PET-MAD-S 1.6 (machine-learned potential) predicts that C₂GeInTi₄ (P6̄m2) has a lowest zone-center optical phonon frequency (negative if imaginary) of 77.82 cm^-1.
PBEsol gives CHf₃N₃V (Pmmm) a lowest zone-center optical phonon frequency (negative if imaginary) of 95.13 cm^-1.
BEEF-vdW predicts that PbCdSn2Se4 (P2/m) (+1.6% biaxial strain in the (001) plane, other dimensions held) has a lowest zone-center optical phonon frequency (negative if imaginary) of -46.59 cm^-1.
r2SCAN gives CuIn2 (Fm-3m) a lowest zone-center optical phonon frequency (negative if imaginary) of 122.4 cm^-1.
r2SCAN predicts that Al₂PSb (R3m) (at 1 GPa) has a lowest zone-center optical phonon frequency (negative if imaginary) of 45.78 cm^-1, an isotropic average of the lattice thermal conductivity tensor at 300 K of 25.39 W/(m·K), a κ_lat ⊥ c at 300 K of 30.98 W/(m·K) and an average κ_L at 300 K (isotopically pure) of 25.68 W/(m·K).
HSE06 predicts that BiScZr (I4/mmm) has a lowest zone-center optical phonon frequency (negative if imaginary) of 67.37 cm^-1.
GFN1-xTB (tight binding) predicts that MoSSe (Cm) (+2.25% biaxial strain in the (100) plane) (remark: doubtful: it relaxed to a cell whose proportions differ from the given one's by over 8%) has a lowest zone-center optical phonon frequency (negative if imaginary) of 90.19 cm^-1.
LDA gives SnBr₂ (tin(II) bromide) (C2/m) (-1.5% uniaxial strain along [100]) a lowest zone-center optical phonon frequency (negative if imaginary) of 31.40 cm^-1.